4H-SiC (P63mc) with Sn on 2.78% of the Si sites (1.3×10²¹ cm⁻³), periodic array of neutral dopants, site beside 4 C (hexagonal), at the undoped r2SCAN lattice, site symmetry 3m, no spin-orbit coupling | r²SCAN (remark: the same calculation in HSE06 missed its lab check; another form is close in energy, and other methods may prefer it) | computed bandgap shift upon doping, measured between the host-like band edges: -0.013 eV
2H-WSe2 (P63/mmc) with Nb on 2% of the W sites (3.2×10²⁰ cm⁻³), bulk layered crystal, periodic array of neutral dopants, at the undoped r2SCAN+rVV10 lattice, no spin-orbit coupling | r2SCAN on r2SCAN+rVV10 geometries (remark: the same calculation in HSE06 missed its lab check) | computed bandgap shift upon doping, measured between the host-like band edges: -0.023 eV
InP (F-43m) with S on 1.56% of the P sites (3.1×10²⁰ cm⁻³), periodic array of neutral dopants, at the undoped r2SCAN+rVV10 lattice, no spin-orbit coupling | LAK on r2SCAN geometries (remark: the same calculation in HSE06 missed its lab check) | computed bandgap shift upon doping, measured between the host-like band edges: -0.047 eV
Si (Fd-3m) substitutionally doped with 1.5×10²¹ cm⁻³ B (3.12 at.%), periodic neutral impurities, r2SCAN lattice of the undoped host, spin-orbit coupling neglected | TASK on r2SCAN geometries (remark: the same calculation in HSE06 missed its lab check) | computed bandgap shift upon doping, measured between the host-like band edges: -0.023 eV
SiGe (F-43m) with In on 6.25% of the Ge sites (1.5×10²¹ cm⁻³), ordered alloy, periodic array of neutral dopants, at the undoped r2SCAN lattice, no spin-orbit coupling | TASK on r2SCAN geometries (remark: the same calculation in HSE06 missed its lab check) | computed bandgap shift upon doping, measured between the host-like band edges: -0.172 eV
Si3Ge (P-4m2) with In on 0.694% of the Si sites (2.5×10²⁰ cm⁻³), ordered alloy, periodic array of neutral dopants, site beside 2 Si and 2 Ge, at the undoped r2SCAN lattice, site symmetry mm2, no spin-orbit coupling | LAK on r2SCAN geometries (remark: the same calculation in HSE06 missed its lab check; another form is close in energy, and other methods may prefer it) | computed bandgap shift upon doping, measured between the host-like band edges: -0.098 eV
heavily doped GaAs (F-43m) with 3.12% substitution of As by Te ([Te] = 6.9×10²⁰ cm⁻³), periodic neutral impurities, r2SCAN lattice of the undoped host, spin-orbit coupling neglected | HSE06 on r2SCAN geometries (remark: this method missed its lab check) | computed bandgap shift upon doping, measured between the host-like band edges: 0.017 eV
InGaZnO₄ (space group R3m) doped with 3.1×10²¹ cm⁻³ Si on 25% of the In sites, Ga/Zn layer-ordered crystal, periodic neutral dopants, pristine r2SCAN cell, no SOC | r²SCAN (remark: the same calculation in HSE06 missed its lab check) | computed bandgap shift upon doping, measured between the host-like band edges: -0.295 eV
Hf-doped β-Ga₂O₃ (C2/m, 4.17% of Ga sites substituted, 1.6×10²¹ cm⁻³), periodic neutral impurity centers of C1h symmetry, 6 O in the first coordination shell, pristine r2SCAN lattice vectors, non-SOC calculation | r²SCAN (remark: the same calculation in HSE06 missed its lab check) | computed bandgap shift upon doping, measured between the host-like band edges: 0.111 eV
InGaZnO₄ (space group R3m) doped with 3.1×10²¹ cm⁻³ Ce on 25% of the In sites, Ga/Zn layer-ordered crystal, periodic neutral dopants, pristine r2SCAN cell, no SOC | HSE06 on r2SCAN geometries (remark: this method missed its lab check; other states lie between the host-like edges) | computed bandgap shift upon doping, measured between the host-like band edges: 0.362 eV
4H polytype of SiC (P6₃mc) with phosphorus substituted for 2.78% of its carbon atoms (1.3×10²¹ dopants per cm³), neutral dopants periodically arranged on hexagonal sites (4 Si neighbors, symmetry 3m), undoped lattice constants from r2SCAN, SOC omitted | LAK on r2SCAN geometries (remark: the same calculation in HSE06 missed its lab check; another form is close in energy, and other methods may prefer it) | computed bandgap shift upon doping, measured between the host-like band edges: -0.177 eV
2H-phase WS₂ (P63/mmc) with 2% V-for-W substitution (dopant concentration 3.7×10²⁰ cm⁻³), layered bulk, neutral dopants in a periodic supercell, undoped r2SCAN+rVV10 lattice parameters, without SOC | LAK on r2SCAN+rVV10 geometries (remark: the same calculation in HSE06 missed its lab check) | computed bandgap shift upon doping, measured between the host-like band edges: -0.035 eV
GaAs (space group F-43m) doped with Al to 1.4×10²¹ cm⁻³ (6.25% substitution of Ga), periodic neutral impurities, r2SCAN lattice of the undoped host, spin-orbit coupling neglected | TASK on r2SCAN geometries (remark: the same calculation in HSE06 missed its lab check) | computed bandgap shift upon doping, measured between the host-like band edges: 0.117 eV
indium-doped silicon (Fd-3m) with a substitutional dopant concentration of 7.7×10²⁰ cm⁻³ (1.56 at.%), periodic neutral impurities, r2SCAN lattice of the undoped host, spin-orbit coupling neglected | r²SCAN (remark: the same calculation in HSE06 missed its lab check) | computed bandgap shift upon doping, measured between the host-like band edges: -0.146 eV
GaAs (space group F-43m) doped with Te to 1.4×10²¹ cm⁻³ (6.25% substitution of As), periodic neutral impurities, r2SCAN lattice of the undoped host, spin-orbit coupling neglected | HSE06 on r2SCAN geometries (remark: this method missed its lab check) | computed bandgap shift upon doping, measured between the host-like band edges: 0.056 eV
3C-SiC (F-43m) with N on 1.56% of the C sites (7.6×10²⁰ cm⁻³), periodic array of neutral dopants, at the undoped r2SCAN lattice, no spin-orbit coupling | HSE06 on r2SCAN geometries (remark: this method missed its lab check) | computed bandgap shift upon doping, measured between the host-like band edges: -0.038 eV
As-doped Si₃Ge (P-4m2, 1.56% of Ge sites substituted, 1.9×10²⁰ cm⁻³), ordered alloy, neutral dopants in a periodic supercell, undoped r2SCAN lattice parameters, without SOC | LAK on r2SCAN geometries (remark: the same calculation in HSE06 missed its lab check) | computed bandgap shift upon doping, measured between the host-like band edges: -0.035 eV
zinc-blende SiC (3C, F-43m) containing 4.5×10²⁰ Ge atoms/cm³ in place of 0.926% of the Si atoms, periodic neutral impurities, r2SCAN lattice of the undoped host, spin-orbit coupling neglected | TASK on r2SCAN geometries (remark: the same calculation in HSE06 missed its lab check) | computed bandgap shift upon doping, measured between the host-like band edges: 0.003 eV
2H-phase MoS₂ (P63/mmc) with 2% Nb-for-Mo substitution (dopant concentration 3.7×10²⁰ cm⁻³), layered bulk, neutral dopants in a periodic supercell, undoped r2SCAN+rVV10 lattice parameters, without SOC | LAK on r2SCAN+rVV10 geometries (remark: the same calculation in HSE06 missed its lab check) | computed bandgap shift upon doping, measured between the host-like band edges: -0.026 eV
heavily doped InAs (F-43m) with 3.7% substitution of As by S ([S] = 6.6×10²⁰ cm⁻³), periodic impurity array (q = 0), undoped r2SCAN+rVV10 latt. params., w/o SOC | LAK on r2SCAN geometries (remark: the same calculation in HSE06 missed its lab check) | computed bandgap shift upon doping, measured between the host-like band edges: -0.068 eV
Si (Fd-3m) substitutionally doped with 1.5×10²¹ cm⁻³ Sn (3.12 at.%), periodic neutral impurities, r2SCAN lattice of the undoped host, spin-orbit coupling neglected | HSE06 on r2SCAN geometries (remark: this method missed its lab check) | computed bandgap shift upon doping, measured between the host-like band edges: -0.070 eV
Te-substituted Si₃Ge (P-4m2, 4.17% of the Si sublattice, dopant concentration 1.5×10²¹ cm⁻³), ordered alloy, periodic array of neutral dopants, site beside 2 Si and 2 Ge, at the undoped r2SCAN lattice, site symmetry mm2, no spin-orbit coupling | r²SCAN (remark: the same calculation in HSE06 missed its lab check; another form is close in energy, and other methods may prefer it) | computed bandgap shift upon doping, measured between the host-like band edges: 0.070 eV
Ta-doped β-Ga₂O₃ (C2/m, 1.67% of Ga sites substituted, 6.3×10²⁰ cm⁻³), uncharged dopants in a regular array, each next to 6 oxygen atoms, r2SCAN lattice as before doping, SOC ignored | TASK on r2SCAN geometries (remark: the same calculation in HSE06 missed its lab check) | computed bandgap shift upon doping, measured between the host-like band edges: 0.035 eV
Ti-doped InGaZnO₄ (R3m, 6.25% of Zn sites, 7.7×10²⁰ cm⁻³), Ga/Zn layer-ordered crystal, periodic neutral dopants, pristine r2SCAN cell, no SOC | LAK on r2SCAN geometries (remark: the same calculation in HSE06 missed its lab check) | computed bandgap shift upon doping, measured between the host-like band edges: 0.059 eV
InGaZnO4 (R3m) with Zr on 6.25% of the Ga sites (7.7×10²⁰ cm⁻³), crystal with Ga and Zn in separate layers, periodic array of neutral dopants, at the undoped r2SCAN lattice, no spin-orbit coupling | r²SCAN (remark: the same calculation in HSE06 missed its lab check) | computed bandgap shift upon doping, measured between the host-like band edges: 0.061 eV
Ga-doped Si₃Ge (P-4m2, 6.25% of Ge sites substituted, 7.5×10²⁰ cm⁻³), ordered alloy, neutral dopants in a periodic supercell, undoped r2SCAN lattice parameters, without SOC | LAK on r2SCAN geometries (remark: the same calculation in HSE06 missed its lab check) | computed bandgap shift upon doping, measured between the host-like band edges: -0.043 eV
InAs (space group F-43m) doped with Zn to 1.1×10²¹ cm⁻³ (6.25% substitution of In), periodic impurity array (q = 0), undoped r2SCAN+rVV10 latt. params., w/o SOC | r²SCAN (remark: the same calculation in HSE06 missed its lab check) | computed bandgap shift upon doping, measured between the host-like band edges: 0.010 eV
SiGe (F-43m) with C on 3.7% of the Ge sites (8.7×10²⁰ cm⁻³), ordered alloy, periodic array of neutral dopants, at the undoped r2SCAN lattice, no spin-orbit coupling | HSE06 on r2SCAN geometries (remark: this method missed its lab check; other states lie between the host-like edges) | computed bandgap shift upon doping, measured between the host-like band edges: -0.040 eV
4H polytype of SiC (P6₃mc) with antimony substituted for 2.08% of its carbon atoms (1.0×10²¹ dopants per cm³), neutral dopants periodically arranged on hexagonal sites (4 Si neighbors, symmetry 3m), undoped lattice constants from r2SCAN, SOC omitted | HSE06 on r2SCAN geometries (remark: this method missed its lab check; another form is close in energy, and other methods may prefer it) | computed bandgap shift upon doping, measured between the host-like band edges: -0.382 eV
4H polytype of SiC (P6₃mc) with aluminum substituted for 2.78% of its carbon atoms (1.3×10²¹ dopants per cm³), periodic neutral impurity centers of 3m symmetry, pseudo-cubic site with a first shell of 4 Si, pristine r2SCAN lattice vectors, non-SOC calculation | LAK on r2SCAN geometries (remark: not checked against measurements; another form is close in energy, and other methods may prefer it) | computed bandgap shift upon doping, measured between the host-like band edges: 0.223 eV
F-doped β-Ga₂O₃ (C2/m, 5.56% of O sites substituted, 3.2×10²¹ cm⁻³), ordered array of neutral impurities, 3 nearest-neighbor Ga of which 1 tetrahedral, pure host's r2SCAN lattice, local symmetry Cs, spin-orbit coupling neglected | LAK on r2SCAN geometries (remark: the same calculation in HSE06 missed its lab check; another form is close in energy, and other methods may prefer it) | computed bandgap shift upon doping, measured between the host-like band edges: -0.164 eV
heavily doped SiGe (F-43m) with 1.56% substitution of Si by Ga ([Ga] = 3.7×10²⁰ cm⁻³), ordered alloy, neutral dopants in a periodic supercell, undoped r2SCAN lattice parameters, without SOC | LAK on r2SCAN geometries (remark: the same calculation in HSE06 missed its lab check) | computed bandgap shift upon doping, measured between the host-like band edges: -0.050 eV